Relaxed structures from a DFT study of Be on Al's site next to Sc on Al's site in AlN (P63mc)

They can include metastable forms, forms that only their symmetry keeps from distorting, and reference structures, such as a clean host or a free molecule. Many lattices were held, and may come from another functional. Learned potentials proposed many of the starting structures, and made any amorphous part.

A supercell with the defect (78 Al, 1 Be, 80 N and 1 Sc atoms, charge +1, net moment 2 μB), relaxed in r2SCAN:
160
Lattice="-12.4285 0 0 6.2142 -5.3817 9.9579 -1.5536 13.4542 0" pbc="T T T"
Al -6.196 1.829 0.003
Al -3.102 1.796 0.001
Al -10.882 4.491 0.002
Al -4.649 4.495 0.005
Al -1.55 4.474 0.003
Al -12.438 7.153 0.008
Al -6.205 7.165 0.004
Al -3.1 7.18 0.003
Al -10.92 9.805 0.018
Al -7.74 9.839 0.003
Al -4.648 9.865 0.001
Al -6.175 12.559 0.002
Al -3.077 12.577 0.006
N -4.656 -0.897 1.899
N -1.553 -0.895 1.899
N -9.32 1.802 1.895
N -6.214 1.794 1.901
N -3.104 1.791 1.9
N 0.001 1.798 1.897
N -10.876 4.488 1.9
N -7.768 4.485 1.895
N -4.657 4.486 1.907
N -1.553 4.486 1.905
N -9.323 7.177 1.894
N -6.21 7.173 1.906
N -3.105 7.175 1.906
N -0.004 7.174 1.906
N -10.874 9.859 1.9
N -7.766 9.864 1.898
N -4.655 9.867 1.903
N -1.554 9.865 1.899
N -7.773 -0.904 1.962
N -10.872 -0.897 2.135
Al -7.769 0.906 2.502
Al -4.659 0.898 2.49
Al -1.551 0.9 2.493
Al -10.873 0.952 2.5
Al -9.32 3.597 2.487
Al -6.215 3.59 2.484
Al -3.104 3.584 2.487
Al -0.001 3.593 2.488
Al -10.875 6.278 2.489
Al -7.77 6.277 2.479
Al -4.657 6.278 2.494
Al -1.557 6.276 2.499
Al -9.313 8.962 2.492
Al -6.21 8.97 2.484
Al -3.109 8.962 2.494
Al -0.005 8.964 2.497
Al -10.84 11.624 2.54
Al -1.598 11.637 2.503
Al -7.754 11.656 2.499
Al -4.661 11.662 2.49
N -9.323 -1.804 4.422
N -6.209 -1.795 4.396
N -3.105 -1.79 4.388
N -0.005 -1.794 4.399
N -7.77 0.902 4.397
N -4.661 0.897 4.389
N -1.553 0.897 4.392
N 1.555 0.902 4.399
N -9.324 3.588 4.387
N -6.22 3.585 4.383
N -3.106 3.583 4.386
N 0.001 3.587 4.388
N -7.776 6.277 4.378
N -4.66 6.279 4.406
N -1.561 6.28 4.409
N 1.552 6.278 4.387
N -9.322 8.971 4.389
N -6.217 8.977 4.379
N -3.107 8.965 4.407
N 0.001 8.969 4.39
Al -6.23 7.184 4.944
Al -7.76 -0.893 4.983
Al -4.66 -0.895 4.982
Al -1.559 -0.891 4.987
Al 1.551 -0.894 4.988
Al -9.316 1.8 4.989
Al -6.215 1.793 4.977
Al -3.108 1.791 4.98
Al -0.005 1.797 4.985
Al -7.772 4.484 4.969
Al -4.663 4.47 4.955
Al -1.553 4.475 4.974
Al 1.553 4.484 4.978
Al -9.325 7.175 4.972
Al -3.111 7.173 4.996
Al 0.005 7.175 4.976
Al -7.769 9.868 4.981
Al -4.668 9.873 4.97
Al -1.547 9.864 4.982
Al 1.554 9.854 4.997
N -6.244 7.189 6.837
N -6.216 -3.587 6.881
N -3.119 -3.58 6.869
N 0.011 -3.581 6.872
N 3.108 -3.59 6.888
N -7.767 -0.899 6.882
N -4.663 -0.895 6.879
N -1.554 -0.898 6.885
N 1.556 -0.894 6.882
N -6.217 1.786 6.876
N -3.108 1.792 6.882
N 0.002 1.79 6.881
N 3.108 1.796 6.885
N -7.769 4.484 6.872
N -4.67 4.46 6.856
N -1.552 4.471 6.872
N 1.554 4.485 6.88
N -9.325 7.179 6.872
N 0.009 7.18 6.872
N -3.125 7.168 6.957
Al -4.73 6.248 7.369
Al -7.779 6.276 7.441
Al -3.108 9.017 7.448
Al -6.214 -1.794 7.472
Al -3.113 -1.786 7.47
Al 0.005 -1.785 7.474
Al 3.108 -1.793 7.472
Al -7.77 0.892 7.469
Al -4.663 0.896 7.468
Al -1.553 0.898 7.471
Al 1.556 0.898 7.474
Al -6.227 3.573 7.455
Al -3.108 3.585 7.46
Al 0.006 3.58 7.47
Al 3.107 3.589 7.47
Al -1.518 6.256 7.45
Al 1.56 6.277 7.468
Al -6.22 8.974 7.455
Al 0.003 8.971 7.473
Al 3.108 8.97 7.471
N -1.551 -4.352 9.33
N -4.986 6.189 9.29
N -1.447 6.223 9.336
N -4.656 -4.553 9.373
N 1.555 -4.483 9.372
N 4.664 -4.481 9.368
N -6.208 -1.808 9.372
N -3.123 -1.781 9.367
N 0.013 -1.768 9.371
N 3.11 -1.794 9.372
N -4.664 0.903 9.369
N -1.555 0.904 9.371
N 1.564 0.902 9.373
N 4.659 0.887 9.37
N -6.239 3.561 9.357
N -3.119 3.612 9.367
N 0.019 3.57 9.37
N 3.121 3.597 9.37
N -7.725 6.308 9.354
N 1.596 6.28 9.369
Be -6.304 7.228 9.553
Sc -3.193 7.152 9.854
Al -6.203 -3.612 9.956
Al -3.135 -3.571 9.955
Al -1.557 -0.895 9.953
Al -3.11 1.795 9.954
Al 4.671 4.508 9.954

A supercell with the defect (34 Al, 1 Be, 36 N and 1 Sc atoms, charge +1, net moment 2 μB), relaxed in r2SCAN:
72
Lattice="-7.7678 -2.6908 -4.9789 7.7678 2.6908 -4.9789 4.6607 -8.0725 4.9789" pbc="T T T"
N -1.589 -0.881 -8.097
N 1.536 -0.902 -7.978
Al -0.069 -1.822 -7.584
N -0.345 -1.893 -5.653
N -1.574 -4.504 -5.58
N 1.548 -4.456 -5.566
N 4.675 -4.5 -5.575
N -3.072 -1.762 -5.587
N 3.197 -1.846 -5.602
N 4.647 0.893 -5.567
Be -1.658 -0.846 -5.392
Sc 1.459 -0.924 -5.079
Al 1.554 -6.263 -4.978
Al 4.671 -6.277 -4.978
Al -3.091 -3.557 -4.987
Al 3.136 -3.609 -4.973
Al 4.687 -0.906 -4.977
Al 6.198 1.805 -5.006
Al -0.038 -3.657 -4.949
N -4.661 -6.288 -3.086
N -1.554 -6.274 -3.084
N 1.552 -6.274 -3.083
N 4.646 -6.273 -3.089
N 7.773 -6.271 -3.093
N -3.1 -3.583 -3.095
N 0.006 -3.59 -3.07
N 3.11 -3.583 -3.077
N 6.213 -3.597 -3.084
N 4.661 -0.899 -3.08
N 7.761 -0.926 -3.093
N 1.546 -0.901 -3.011
N -1.549 -0.899 -2.826
Al -3.101 -7.172 -2.492
Al -0.001 -7.169 -2.491
Al 3.101 -7.172 -2.502
Al 6.207 -7.13 -2.512
Al -4.631 -4.508 -2.509
Al -1.557 -4.489 -2.484
Al 1.568 -4.492 -2.485
Al 4.659 -4.483 -2.491
Al 7.772 -4.478 -2.491
Al -3.157 -1.82 -2.484
Al 3.115 -1.795 -2.472
Al 6.206 -1.811 -2.501
Al 9.322 -1.791 -2.494
Al 4.642 0.897 -2.515
Al 0.041 -1.83 -2.423
N -1.535 -9.867 -0.565
N 0.004 -7.169 -0.597
N 3.112 -7.246 -0.584
N 6.211 -7.049 -0.63
N -1.537 -4.49 -0.594
N 1.571 -4.5 -0.592
N 4.646 -4.478 -0.594
N 7.78 -4.46 -0.593
N 10.878 -4.468 -0.593
N 3.112 -1.778 -0.565
N 0.009 -1.805 -0.532
Al 0.025 -8.946 -0.004
Al -1.548 -6.285 -0.004
Al 1.567 -6.306 -0.004
Al 4.632 -6.27 -0.002
Al 7.771 -6.241 0.002
Al 0.014 -3.623 -0.004
Al 3.107 -3.583 0
Al 6.207 -3.61 0.001
Al 1.565 -0.89 0.025
N 1.554 -6.271 1.894
N 4.665 -6.273 1.895
N 7.754 -6.273 1.898
Al 6.211 -7.169 2.508
Al 3.108 -7.117 2.49

A supercell with the defect (34 Al, 1 Be, 36 N and 1 Sc atoms, charge +1, net moment 2 μB), relaxed in HSE06:
72
Lattice="-7.7678 -2.6908 -4.9789 7.7678 2.6908 -4.9789 4.6607 -8.0725 4.9789" pbc="T T T"
N -1.591 -0.88 -8.097
N 1.535 -0.902 -7.974
Al -0.069 -1.822 -7.605
N -0.356 -1.894 -5.657
N -1.57 -4.499 -5.579
N 1.55 -4.455 -5.566
N 4.676 -4.501 -5.575
N -3.066 -1.759 -5.586
N 3.192 -1.844 -5.6
N 4.646 0.893 -5.566
Be -1.674 -0.837 -5.404
Sc 1.464 -0.922 -5.078
Al 1.556 -6.264 -4.978
Al 4.672 -6.277 -4.979
Al -3.09 -3.554 -4.988
Al 3.14 -3.609 -4.973
Al 4.687 -0.906 -4.976
Al 6.195 1.807 -5.005
Al -0.034 -3.672 -4.943
N -4.66 -6.289 -3.086
N -1.553 -6.273 -3.085
N 1.552 -6.274 -3.083
N 4.646 -6.272 -3.089
N 7.773 -6.271 -3.095
N -3.1 -3.583 -3.095
N 0.008 -3.589 -3.068
N 3.11 -3.582 -3.076
N 6.214 -3.597 -3.083
N 4.661 -0.899 -3.078
N 7.761 -0.926 -3.093
N 1.545 -0.903 -3.016
N -1.547 -0.9 -2.819
Al -3.101 -7.172 -2.493
Al -0.002 -7.169 -2.492
Al 3.101 -7.17 -2.502
Al 6.206 -7.128 -2.512
Al -4.63 -4.509 -2.508
Al -1.558 -4.49 -2.484
Al 1.57 -4.493 -2.484
Al 4.66 -4.483 -2.49
Al 7.772 -4.478 -2.492
Al -3.162 -1.822 -2.481
Al 3.116 -1.795 -2.472
Al 6.206 -1.811 -2.5
Al 9.323 -1.791 -2.495
Al 4.64 0.898 -2.514
Al 0.046 -1.832 -2.415
N -1.536 -9.868 -0.564
N 0.005 -7.17 -0.597
N 3.113 -7.249 -0.584
N 6.21 -7.055 -0.628
N -1.538 -4.49 -0.593
N 1.572 -4.501 -0.592
N 4.646 -4.478 -0.595
N 7.779 -4.458 -0.594
N 10.877 -4.469 -0.594
N 3.113 -1.776 -0.564
N 0.009 -1.804 -0.525
Al 0.027 -8.949 -0.008
Al -1.547 -6.286 -0.004
Al 1.568 -6.307 -0.006
Al 4.632 -6.267 -0.004
Al 7.769 -6.241 0.003
Al 0.014 -3.626 -0.004
Al 3.108 -3.582 -0.001
Al 6.205 -3.608 -0.002
Al 1.568 -0.888 0.026
N 1.555 -6.271 1.894
N 4.665 -6.274 1.894
N 7.753 -6.273 1.899
Al 6.21 -7.168 2.509
Al 3.109 -7.112 2.492

A supercell with the defect (34 Al, 1 Be, 36 N and 1 Sc atoms, charge +1, net moment 2 μB), relaxed in PBEsol:
72
Lattice="-7.7678 -2.6908 -4.9789 7.7678 2.6908 -4.9789 4.6607 -8.0725 4.9789" pbc="T T T"
N -1.586 -0.882 -8.102
N 1.534 -0.904 -7.984
Al -0.073 -1.82 -7.545
N -1.58 -4.516 -5.582
N 1.545 -4.458 -5.567
N 4.673 -4.5 -5.572
N -0.317 -1.877 -5.628
N -3.068 -1.76 -5.569
N 3.194 -1.844 -5.601
N 4.652 0.894 -5.576
Be -1.625 -0.86 -5.29
Sc 1.457 -0.922 -5.078
Al 1.555 -6.262 -4.98
Al 4.668 -6.28 -4.98
Al -3.089 -3.561 -4.986
Al -0.046 -3.637 -4.96
Al 3.129 -3.607 -4.973
Al 4.687 -0.904 -4.978
Al 6.203 1.804 -5.012
N -4.661 -6.29 -3.086
N -1.554 -6.277 -3.082
N 1.554 -6.276 -3.082
N 4.641 -6.277 -3.086
N 7.769 -6.271 -3.092
N -3.102 -3.588 -3.094
N 0.003 -3.594 -3.074
N 3.109 -3.582 -3.076
N 6.212 -3.599 -3.084
N 4.661 -0.895 -3.079
N 7.761 -0.923 -3.092
N 1.548 -0.899 -3.02
N -1.552 -0.897 -2.898
Al -3.103 -7.173 -2.491
Al -0.001 -7.169 -2.492
Al 3.096 -7.184 -2.489
Al 6.205 -7.136 -2.512
Al -4.635 -4.507 -2.509
Al -1.556 -4.49 -2.486
Al 1.563 -4.489 -2.49
Al 4.656 -4.485 -2.492
Al 7.77 -4.479 -2.49
Al -3.146 -1.815 -2.503
Al 0.026 -1.822 -2.452
Al 3.113 -1.792 -2.478
Al 6.205 -1.81 -2.501
Al 9.32 -1.791 -2.494
Al 4.655 0.9 -2.501
N -1.534 -9.866 -0.566
N 0.002 -7.167 -0.598
N 3.106 -7.25 -0.566
N 6.213 -7.048 -0.629
N -1.538 -4.489 -0.593
N 1.57 -4.498 -0.594
N 4.646 -4.48 -0.595
N 7.782 -4.463 -0.592
N 10.878 -4.47 -0.605
N 0.007 -1.802 -0.55
N 3.111 -1.777 -0.567
Al 0.024 -8.942 -0.002
Al -1.55 -6.282 -0.004
Al 1.563 -6.3 -0.004
Al 4.634 -6.272 0.002
Al 7.777 -6.245 0.001
Al 0.014 -3.615 -0.007
Al 3.106 -3.582 -0.002
Al 6.21 -3.613 0.002
Al 1.561 -0.892 0.022
N 1.549 -6.271 1.894
N 4.668 -6.272 1.897
N 7.761 -6.275 1.901
Al 6.214 -7.171 2.505
Al 3.106 -7.13 2.47

A supercell with the defect (34 Al, 1 Be, 36 N and 1 Sc atoms, charge +1, net moment 2 μB), relaxed in RPBE:
72
Lattice="-7.7678 -2.6908 -4.9789 7.7678 2.6908 -4.9789 4.6607 -8.0725 4.9789" pbc="T T T"
N -1.588 -0.881 -8.101
N 1.534 -0.904 -7.981
Al -0.074 -1.821 -7.553
N -1.58 -4.515 -5.582
N 1.546 -4.455 -5.566
N 4.674 -4.501 -5.573
N -0.332 -1.883 -5.631
N -3.068 -1.759 -5.57
N 3.198 -1.845 -5.602
N 4.651 0.894 -5.576
Be -1.635 -0.857 -5.31
Sc 1.455 -0.923 -5.08
Al 1.556 -6.261 -4.98
Al 4.668 -6.28 -4.98
Al -3.09 -3.56 -4.987
Al -0.046 -3.643 -4.958
Al 3.132 -3.608 -4.973
Al 4.688 -0.904 -4.978
Al 6.201 1.805 -5.011
N -4.661 -6.29 -3.086
N -1.554 -6.277 -3.082
N 1.555 -6.275 -3.082
N 4.641 -6.276 -3.086
N 7.77 -6.27 -3.093
N -3.1 -3.587 -3.095
N 0.004 -3.593 -3.073
N 3.109 -3.581 -3.076
N 6.212 -3.599 -3.084
N 4.661 -0.895 -3.078
N 7.761 -0.924 -3.092
N 1.548 -0.899 -3.014
N -1.551 -0.897 -2.891
Al -3.103 -7.173 -2.491
Al 0 -7.169 -2.493
Al 3.098 -7.182 -2.489
Al 6.206 -7.134 -2.514
Al -4.633 -4.507 -2.51
Al -1.556 -4.49 -2.486
Al 1.565 -4.49 -2.489
Al 4.656 -4.485 -2.493
Al 7.771 -4.478 -2.49
Al -3.148 -1.816 -2.502
Al 3.113 -1.792 -2.475
Al 6.205 -1.81 -2.502
Al 9.321 -1.791 -2.494
Al 4.652 0.9 -2.503
Al 0.029 -1.824 -2.445
N -1.534 -9.866 -0.564
N 3.109 -7.252 -0.565
N 0.003 -7.167 -0.598
N 6.214 -7.045 -0.63
N -1.537 -4.49 -0.593
N 1.571 -4.499 -0.593
N 4.645 -4.479 -0.595
N 7.782 -4.461 -0.592
N 10.878 -4.47 -0.604
N 3.111 -1.777 -0.565
N 0.007 -1.802 -0.545
Al 0.023 -8.942 -0.003
Al -1.549 -6.283 -0.005
Al 1.565 -6.302 -0.004
Al 4.633 -6.271 0.001
Al 7.777 -6.243 0.001
Al 0.015 -3.617 -0.007
Al 3.106 -3.582 -0.001
Al 6.209 -3.613 0.002
Al 1.561 -0.892 0.024
N 1.55 -6.27 1.894
N 4.668 -6.273 1.897
N 7.76 -6.275 1.901
Al 6.214 -7.17 2.507
Al 3.107 -7.127 2.471
